Calculations on tricarbonyl(trimethylenemethane)ruthenium adsorbed on bare Mo(110) (1.12 nm² cell) with r²SCAN+rVV10 (remark: the adsorbed molecule has a nearly broken bond) yield a μ_cell(after adsorption) − μ_cell(before adsorption), positive for the positive end outward of -0.05 e Å, a ΔΦ of 0.03 eV, a shift in the adsorption energy due to zero-point vibrations of -0.20 eV and an entropy change upon adsorption within the harmonic approximation, T = 250 °C, p = 1 bar of -236 J/(mol K).
Calculations on the reaction [C2H3O2]* + Hf(MeCp)2Me(OMe) → Me* + [C2H3O2]Hf(MeCp)2(OMe)* (Hf(MeCp)2Me(OMe) = methoxo(methyl)bis(methylcyclopentadienyl)hafnium) at a full inhibitor layer of acetic acid (bound by AcOH + OH* → C2H3O2* + H2O; 6.7 per nm²), less one molecule per cell, on amorphous HfO2 with 6.7 OH per nm² (1.19 nm² cell, gas at 10 Pa) with transition-state theory on optB88-vdW//r²SCAN+rVV10 (remark: not checked against measurements; one patch of a glass that a learned potential made; the product can fall back, so it assumes a further step that takes 1 s; with estimated vibrations) yield a log10 of the net rate per site in s⁻¹ at 150 °C, ignoring competing reactions of -21.3, a log10 of the net rate per site in s⁻¹ at 250 °C, ignoring competing reactions of -20.5 and a log10 of the net rate per site in s⁻¹ at 350 °C, ignoring competing reactions of -20.0.
Calculations on an O atom (bonded to 1 In and 2 Ga; 2.28 Å from the defect) at an O vacancy (charge 0; the missing O was bonded to 2 In, 1 Ga and 1 Zn; nearest metals Ga at 1.5 Å, Zn at 1.8 Å, In at 2.0 Å, In at 2.5 Å and Zn at 3.3 Å) in a-InGaZnO₄ (cooling rate 3 K/ps) with HSE06 on r²SCAN geometries (remark: such values missed their lab check; a learned potential made the glass) yield a C_Q (e²qQ/h) of ¹⁷O of 5.00 MHz.
With rev-vdW-DF2, we obtain for a 2-atom Mo cluster on Si(100)-(2×1):F with one F on each dimer atom (putative ground state, reactive adsorption included) (remark: the same calculation in r2SCAN+rVV10 missed its lab check; an atom lies within the surface; includes the cost of raising sunken adatoms to the surface; it reacts with the surface, and a lower structure may well be missing) an Eb/n relative to isolated adatoms (positive = attractive) of 0.81 eV.
Calculations on a single gas-phase pair of neutral Si and Sn atoms (lowest-energy electronic solution found, vs. two non-interacting atoms) with scalar-relativistic LDA (remark: not checked against measurements) yield an interaction potential at an internuclear distance of 0.25 Å of 7516.9 eV, an interaction potential at an internuclear distance of 0.3 Å of 5002.9 eV, an interaction potential at an internuclear distance of 0.35 Å of 3475.8 eV, an interaction potential at an internuclear distance of 0.4 Å of 2446.0 eV, an interaction potential at an internuclear distance of 0.5 Å of 1300.1 eV and an interaction potential at an internuclear distance of 0.6 Å of 760.0 eV.
With transition-state theory on optB88-vdW//r²SCAN+rVV10, we obtain for the reaction MoCl5 → MoCl4* + Cl* on clean rhodium (111) surface (A = 0.99 nm², P = 10 Pa) (remark: r2SCAN+rVV10 missed its lab check on sticking probabilities; its electronic state is in doubt; r2SCAN+rVV10's magnetism here may be an artefact; the product can fall back, so it assumes a further step that takes 1 s) a log10 of the net rate per site in s⁻¹ at 150 °C, ignoring competing reactions of 3.1, a log10 of the net rate per site in s⁻¹ at 250 °C, ignoring competing reactions of 2.6, a log10 of the net rate per site in s⁻¹ at 350 °C, ignoring competing reactions of 2.2 and a log10 of the net rate per site in s⁻¹ at 450 °C, ignoring competing reactions of 1.9.
With r²SCAN+rVV10, we obtain for the reaction Mg(hfac)* + Cl* + Hhfac(g) → Mg(hfac)2* + HCl(g) at a top Mg atom (originally bonded to 5 Cl) on (101̄4) surface of MgCl₂ (lateral cell area of 1.56 nm²) (remark: not checked against measurements) a ΔE of ligand uptake of -0.41 eV.
Calculations on the reaction SiCl3I* → SiCl2I* + Cl* on Si-terminated C54-TiSi2(111) with r²SCAN+rVV10//rev-vdW-DF2 (remark: not checked against measurements) yield a ΔE_rxn (species adsorbed separately) of -0.75 eV.